First-principles data

compound	case	theory	remark	inclination of the molecular tails to the surface normal [°]
adsorbate-free Rh(111) surface	ordered monolayer of the thiol C11H24S (R-SH → RS* + ½ H2, R = undecyl), 1-molecule cell, 4.02 molecules/nm²	rev-vdW-DF2	this kind of calculation missed its lab check; such tilts were far too large	46